DFT results

r2SCAN predicts that Al2InP2Sb(11-20) (space group P3m1) (thickness t = 4.1 Å) has a conduction band minimum below the vacuum level of 3.61 eV.
PBEsol gives the (100) surface of GdCu2Ge2 (space group I4/mmm) (8.1 Å film) an average nearest-neighbor distance ⟨dNN⟩ of 2.508 angstrom, a slab thickness between the outermost nuclei of 6.503 angstrom and a separation of the closest pair of atoms of 2.360 angstrom.
LC-ωPBE predicts that roquesite (InCuS2) has a theoretical maximum bandgap in the neighbourhood of the Fermi energy of 5.990 eV and a theoretical E_gap (HOMO-LUMO) of 5.990 eV. In the lab, it shows a band gap of 1.5 eV (chalcopyrite).
r2SCAN gives Ga substituting for Zn in Sr2ZnO3 (space group C2/c) (1 in 4) an energy of substitution of 0.86 eV.
PBEsol+D3 predicts that As substituting for Se (site 2 of 5) in In7GaTe3Se5 (space group P3m1) (1 in 15) (remark: doubtful) has a net spin magnetization integrated over the cell of 0.384 μB and a largest atomic spin magnetic moment of 0.038 μB.
HSEsol gives the (110) surface of Ru2GeSi (space group Fm-3m) (8.4 Å film) (remark: doubtful: it includes the strain energy of another functional's geometry) a γ_surf of 1.94 J m⁻².
HSE06 gives a neutral V_Ca center in In3RhCa2 (space group P63/mmc) (supercell size: 36 atoms) a near-Fermi-level density of states (DOS, window half-width ≈ 0.4 eV) of 0.449 states/eV per atom.
PBEsol+SOC predicts that a Ge_Bi center in BiMnNa (space group P4/nmm) (1 out of 8) (remark: doubtful) has a net spin magnetization integrated over the cell of 0.065 μB, a largest atomic spin magnetic moment of 3.666 μB and a magnitude of the largest atomic orbital magnetic moment of 0.104 μB.